DFT results

| Compound | Case | Method | Remark | Result |
|---|---|---|---|---|
| isolated neutral O–In diatomic system | lowest electronic state found, spin-unrestricted | scalar-relativistic r²SCAN | - | expectation value of S² (1.1 Å apart) 0.75; expectation value of S² (1.2 Å apart) 0.75; expectation value of S² (1.3 Å apart) 0.76; expectation value of S² (1.4 Å apart) 0.76; expectation value of S² (1.5 Å apart) 0.76; expectation value of S² (1.6 Å apart) 0.76 |
| S at the coincidence interface of Cu(111) with Ta-terminated WC-type TaN(0001) | one solute atom per 0.66 nm², matched at 4:3 surface cells, rotated by 30°, TaN strained by -0.6% and -0.6% | DFT (PBEsol) | not checked against measurements; an idealized interface, with no sites tried inside the TaN | segregation energy from a substitutional site in bulk Cu (negative if bound) (most stable site) -0.90 eV |
| gas-phase reaction Ag(hfac)(thf) → Ag(hfac) + THF | hfac: hexafluoroacetylacetonato, thf: tetrahydrofuran | a collision-limit estimate on CCSD(T)//PBE0-D3(BJ) | not checked against measurements | log10 of an upper bound on the high-pressure rate constant in s⁻¹ (200 °C) 9.2; log10 of an upper bound on the high-pressure rate constant in s⁻¹ (300 °C) 10.9; log10 of an upper bound on the high-pressure rate constant in s⁻¹ (400 °C) 12.1 |
| vapor-phase conversion of SiHCl3 and SiH3 into SiHCl2 and SiH3Cl by an abstraction mechanism | - | ωB97X-D3(BJ) | - | Si-Cl distance (new bond in the second product) 2.05 Å; Si-Cl Mayer bond order (new bond in the second product) 1.13; Hirshfeld charge on the Si in the second product 0.34 e |
| the reaction Ru(cymene)(tmm)* → Ru(tmm)* + cymene* on Ru(0001) | cymene: p-cymene, tmm: trimethylenemethane | RPBE//rev-vdW-DF2 | DFT didn't follow the whole path; the saddle is mainly another motion than the bond's breaking; the reactant is unbound in this method, so this means little | activation barrier from the adsorbed reactant 0.69 eV |
| pristine NiAl(110) | Cl atom (in Cl2HSi; bonded to Si; one of 2 alike) of reacted SiHCl3 (split into Cl2HSi (on Ni) and Cl (on Al and Ni)), coverage 1.08 per nm² | r²SCAN on r²SCAN+rVV10 geometries | other products may be lower | Bader charge of Cl (ground state) -0.78 e; Bader charge of Cl (with the core hole, counting its charge) -0.09 e; adsorbate's gain of Bader electrons with the core hole (which overstates the charge transfer) 0.63; range of the initial-state Cl 2p3/2 shifts over the like atoms (highest less lowest) 0.20 eV |
| aminated monoclinic HfO2(001) with bridging NH2 at 3.8 per nm² and bridging OH at 3.8 per nm² | etch step *Hf + *NH2 + HI(g) → *Hf-I + NH3(g) (HI turning NH2 into NH3), 1.06 nm² cell | rev-vdW-DF2//r²SCAN+rVV10 | not checked against measurements; the surface is metastable, as it has a lower form | reaction energy (from the separated reactants to the separated products) -0.20 eV; reaction energy (from the separated reactants to the separated products, at the best site found) -0.32 eV; reaction energy (from the separated reactants to the adsorbed products, before desorption) -1.23 eV |
| thermal ALD of Ir on Ir(111) from Ir(acac)(CO)2, then H2O2 | doses: 10 Pa for 2 s then 100 Pa for 10 s, with 5 s purges, acac: acetylacetonate | a mean-field microkinetic model on rev-vdW-DF2 (worse than guessing on published processes) | this model missed its lab check; the model has no sink for the precursor's carbon, so any that stays limits growth; unlimited, CVD-like growth from an endless supply of gas, with solid C favoured; the outcome rests on a by-product's vapour pressure, which is very unsure | net Ir growth per cycle (400 °C) 5.1 atoms/nm² |